initially clean α-MoO3(010) surface after adsorption of 10.8 HF molecules per nm², surface unit cell of 1.29 nm²
functional: HSE06//r2SCAN+rVV10
remark: a rebuilt layer, which a real surface needn't reach; the slab may be too thin
valence-band maximum (VBM) of the upper half-slab on the absolute vacuum scale: -9.51 eV
conduction band minimum of the slab's upper half relative to vacuum: -6.09 eV

W in place of one Rh atom in the top plane of the Rh(110) surface
functional: rev-vdW-DF2
remark: this method missed its lab check on pure metals
substitutional energy of W at the Rh site (μ_W and μ_Rh from the pure solids): -0.42 eV
segregation energy relative to the equivalent site 5.2 Å below the surface (negative if this site is favored): 0.68 eV

3C-SiC (F-43m) with In on 0.926% of the C sites (4.5×10²⁰ cm⁻³), periodic array of neutral dopants, at the undoped r2SCAN lattice, no spin-orbit coupling
functional: r2SCAN
remark: not checked against measurements
calculated doped-minus-undoped band gap difference using the host-like band edges: 0.076 eV

HCHO adsorbed on the hydrogen-terminated Si0.5Ge0.5(100) surface with a (2×1) dimer reconstruction and a single H on each dimer atom, coverage 0.82 per nm², reacted: CH3O (with H from the surface, on Si)
functional: r2SCAN+rVV10
remark: not checked against measurements; one random arrangement of the alloy; other products may be lower
adsorption energy with surface reaction, referenced to the gas-phase molecule (exothermic negative): -2.12 eV

gas-phase dissociative ionization e⁻ + SnCl3(StBu) → SnCl2(StBu) + Cl⁺ + 2 e⁻
functional: PBE0-D3(BJ)//ωB97X-D3(BJ)
remark: not checked against measurements
thermochemical threshold Eth(0 K): 16.50 eV

3C-SiC (F-43m) with Sn on 3.12% of the Si sites (1.5×10²¹ cm⁻³), periodic array of neutral dopants, at the undoped r2SCAN lattice, no spin-orbit coupling
functional: TASK on r2SCAN geometries
remark: the same calculation in HSE06 missed its lab check
calculated doped-minus-undoped band gap difference using the host-like band edges: -0.002 eV

amorphous ternary oxide containing indium and zinc in a mole ratio of 1 to 2, In atom (neighbours O at 2.07, 2.09, 2.15, 2.34 and 2.36 Å; H at 2.18 Å; nearest metal Zn at 3.11 Å; 2.18 Å from the defect) at interstitial H (charge 0; as H on metal; nearest metals Zn at 1.8 Å, Zn at 2.0 Å, In at 2.2 Å, Zn at 3.1 Å and Zn at 3.1 Å)
functional: r2SCAN
remark: a learned potential made the glass; the structure isn't a minimum in HSE06; this method's Ga and In couplings were 30 to 70% too small in two measured radicals; the isotropic part lacks core polarization; this form is never the stable one in HSE06
Fermi contact term for ¹¹⁵In: -181 MHz
¹¹⁵In HFCC (smallest-magnitude principal component): -172 MHz
¹¹⁵In hyperfine coupling tensor principal component (intermediate in magnitude): -184 MHz
largest-magnitude principal value of the ¹¹⁵In hyperfine tensor: -187 MHz

neutral Ca atom interacting with a neutral Zn atom in vacuum, lowest-energy spin-unrestricted solution found
functional: scalar-relativistic MP2
remark: unlike r2SCAN's
number of spin-up minus spin-down electrons with the atoms 2.2 Å apart: 0.00
number of spin-up minus spin-down electrons with the atoms 2.4 Å apart: 0.00

aluminium antimonide, point defect Si_i
functional: r2SCAN+rVV10 with HSE06 band edges
remark: a lower state may be missing; spin-orbit coupling matters here, and is left out
(+2/+1) defect level above the top of the valence band: 0.78 eV
(+2/+1) defect level below the bottom of the conduction band: 0.98 eV
(+1/0) defect level above the top of the valence band: 1.02 eV
(+1/0) defect level below the bottom of the conduction band: 0.74 eV

gas-phase reaction Rh(hfac)(cod) + H2 → RhH(cod) + Hhfac, cod: 1,5-cyclooctadiene, hfac: hexafluoroacetylacetonato
functional: transition-state theory on r2SCAN-D4//PBE0-D3(BJ)
remark: not checked against measurements; the saddle lies below the separated products; oxidative addition wasn't searched
log10 of the pseudo-first-order rate constant in s⁻¹ at 100 Pa of co-reactant and 200 °C: -11.9
log10 of the pseudo-first-order rate constant in s⁻¹ at 100 Pa of co-reactant and 300 °C: -7.9
log10 of the pseudo-first-order rate constant in s⁻¹ at 100 Pa of co-reactant and 400 °C: -5.0

N(CH3)2 on the N/Ti-terminated (100) surface of TiN
functional: r2SCAN+rVV10//rev-vdW-DF2
remark: the same calculation in rev-vdW-DF2 missed its lab check
formation energy relative to CH4(g), NH3(g) and H2(g): 1.32 eV

CH2NH adsorbed on Al-terminated θ-CuAl2(001)
functional: rev-vdW-DF2
zero-point energy change on adsorption (ΔZPE): 0.07 eV
net Bader charge of the adsorbate: -1.61 e
ΔWF on adsorption, 1.46 nm² per adsorbate: -0.21 eV
ω_max of the adsorbate (harmonic): 3288 cm^-1